Computed values

r2SCAN predicts that largely disordered IrZr on amorphous Al2O3 with 4.5 O/nm² between them (remark: a learned potential made the glass) has a work function of the parted electrode of 3.777 eV. r2SCAN gives the crystalline Cr3Al–a-Al2O3 interface, interfacial oxygen 2 nm⁻² (remark: a learned potential made the glass) a work function of the parted electrode of 4.726 eV and a unrelaxed work of separation of 2.061 J/m².